DFT results

F-43m BeTe(110) on P-4m2 InGaP2(100) [zincblende (110)], fit 2 by HSE06 (remark: not checked against measurements) → barrier height for holes going from BeTe to InGaP2 0.20 eV, barrier height for electrons going from InGaP2 to BeTe 0.79 eV
monoclinic Ag2ZnSiO4(010) with a TaN(10-10) [P-6m2] overlayer by r²SCAN+rVV10 → shortest interfacial contact distance 1.93 angstrom, dipole-induced potential shift at the interface 0.69 eV
Fd-3m ZnGa2O4(110) on Ia-3 Mg3P2(110) by r²SCAN+rVV10 with HSE06 band edges → barrier height for holes going from ZnGa2O4 to Mg3P2 -1.78 eV, barrier height for electrons going from Mg3P2 to ZnGa2O4 0.41 eV
orthorhombic NdRhO3(001) with a cubic MgAl2O4(110) overlayer by r²SCAN+rVV10 → interfacial work of separation 3.05 J/m², shortest interfacial contact distance 1.77 angstrom, dipole-induced potential shift at the interface 0.68 eV
bilayer AgInP2Se6 by r²SCAN+rVV10 (remark: this method failed a lab check: work of separation) → work of adhesion 0.265 J/m²
cubic ZrMo2(111) with a L12 NbRh3(111) overlayer by r²SCAN+rVV10 → interfacial work of separation 5.33 J/m², shortest interfacial contact distance 2.64 angstrom, work function of NbRh3 minus that of ZrMo2 0.43 eV
In0.25Ga0.75As0.625Sb0.375/GaAs1−xSbx (x = 0.4375) heterojunction grown on InP(001) by HSE06 with spin–orbit coupling → barrier height for electrons going from In0.25Ga0.75As0.625Sb0.375 to GaAs0.5625Sb0.4375 0.149 eV, barrier height for holes going from In0.25Ga0.75As0.625Sb0.375 to GaAs0.5625Sb0.4375 0.046 eV, calculated band gap of In0.25Ga0.75As0.625Sb0.375 0.496 eV, calculated band gap of GaAs0.5625Sb0.4375 0.690 eV
C substituting for Si at the C49-TiSi2(131)/Si(111) interface, 1.3×10¹⁴ per cm² by HSE06 (remark: another sort of site lies lower; an idealized interface; the same calculation in r2SCAN failed its lab check) → n-type Schottky barrier Φ_Bn 0.84 eV, barrier height for hole injection from the contact 0.31 eV
rhombohedral InSe(0001)/trigonal MgBr2(0001) heterointerface by r²SCAN+rVV10 with HSE06 band edges → barrier height for holes going from InSe to MgBr2 2.36 eV, barrier height for electrons going from MgBr2 to InSe -1.98 eV
monoclinic ScNbO4(010) with a tetragonal VNi3(001) overlayer by r²SCAN+rVV10 → shortest interfacial contact distance 1.85 angstrom, dipole-induced potential shift at the interface 0.70 eV
amorphous Sr0.6Si0.4O1.4 on Si by r²SCAN with hybrid band edges (remark: a learned potential made the glass; this method failed its lab check) → barrier height for electrons going from Si to Sr0.6Si0.4O1.4 1.841 eV, barrier height for holes going from Si to Sr0.6Si0.4O1.4 3.411 eV
tetragonal AgAlS2(110)/tetragonal AuI(001) heterointerface by r²SCAN+rVV10 with HSE06 band edges → barrier height for holes going from AgAlS2 to AuI -1.64 eV, barrier height for electrons going from AuI to AgAlS2 -0.55 eV
apatite Ca5P3O12F(0001) covered by hexagonal FeSn(0001) by r²SCAN+rVV10 with HSE06 band edges (remark: this method failed a lab check: a barrier's change between two metals on one substrate) → n-type Schottky barrier 3.70 eV, p-type Schottky barrier 3.84 eV
vertical CdI2/BiBrTe heterostructure of monolayers by r²SCAN+rVV10 with HSE06 band edges (remark: this method failed a lab check: barrier for holes) → barrier height for holes going from BiBrTe to CdI2 0.760 eV
cubic TaC(100) with an orthorhombic AlGaN2(010) overlayer by r²SCAN+rVV10 (remark: carriers leaked into the film; this method missed its lab check) → out-of-plane optical permittivity ε_∞,⊥ of the film 4.76
P_Si at the TiC(111)/4H-SiC(0001) interface, 3.05×10¹⁴ per cm² by r²SCAN (remark: a lone dopant may differ; an idealized interface; this method failed its lab check on Si and Ge) → Δφ_Bn, doped minus clean interface -0.35 eV
rhombohedral SrCN2(01-12) covered by bcc Cs(110) by r²SCAN+rVV10 with HSE06 band edges (remark: this method failed a lab check: a barrier's change between two metals on one substrate) → n-type Schottky barrier 0.62 eV, p-type Schottky barrier 3.78 eV
Cm AlGa3N4(010) [wurtzite (11-20)] on R-3m CdCN2(01-12) by r²SCAN+rVV10 with HSE06 band edges → barrier height for holes going from AlGa3N4 to CdCN2 0.47 eV, barrier height for electrons going from CdCN2 to AlGa3N4 0.60 eV
In2AsP(001) contacted by TiCu2Al by r²SCAN with HSE06 band edges (remark: this method failed its lab check) → n-type Schottky barrier -0.18 eV, p-type Schottky barrier 0.93 eV
CoAl(110) bonded to LiF(110) by r²SCAN+rVV10 (remark: this method failed a lab check: a work of adhesion's change between two substrates) → interfacial work of separation 0.60 J/m², work of adhesion (capped at twice the metal surface energy) 0.60 J/m², wetting angle 141 °
orthorhombic P(010) covered by cubic Ir(110) by r²SCAN+rVV10 with HSE06 band edges (remark: this method failed a lab check: a barrier's change between two metals on one substrate) → n-type Schottky barrier 0.13 eV, p-type Schottky barrier 0.27 eV
CaZrO3/SrHfO3 on CaZrO3(001) by a dielectric-dependent hybrid with spin–orbit coupling → barrier height for holes going from CaZrO3 to SrHfO3 0.047 eV, calculated band gap of CaZrO3 6.155 eV, calculated band gap of SrHfO3 6.328 eV
tetragonal ZnP2(001) with an A15 Cr3Si(100) overlayer by r²SCAN+rVV10 (remark: this method failed a lab check: work of separation) → interfacial work of separation 2.45 J/m²
cubic CdTe(110) with a rhombohedral Ga3PO7(11-20) overlayer by r²SCAN+rVV10 → interfacial work of separation 0.92 J/m², shortest interfacial contact distance 2.10 angstrom, dipole-induced potential shift at the interface 0.39 eV